First-principles data

Task: estimate the r²SCAN result for tetragonal PbPd₇ [#139] (remark: without LO-TO splitting).
Answer: highest zone-center phonon frequency 200 cm⁻¹

Task: estimate the r²SCAN result for GdPt5Al2 [I4/mmm] (remark: without LO-TO splitting).
Answer: highest zone-center phonon frequency 350 cm⁻¹